We ran LDA + Landauer transport on the L10 TiAl(101) / 7.2 F atoms per nm² / L10 TiAl(101) junction (listed from the bottom up, close-packed rows parallel, the two leads aligned) (remark: the same calculation in r2SCAN missed its lab check on sharp joins of pure metals; an idealized interface; its magnetic state is unsure) and found that its RA_↑ is 4.98 fΩ m² and its spin-down areal resistance is 4.98 fΩ m².